First-principles data

Compound & Symmetry & Functional & Remark & Energy of mixing ΔE$_{mix}$ (reference states: RbNaCdTe$_2$ and RbNaCdSe$_2$, both in space group P2/m) [meV atom⁻¹] \\
\hline
Rb2Na2Cd2TeSe3 & Pm & HSE06 hybrid DFT & doubtful: it includes the strain energy of another functional's geometry & 3.995 \\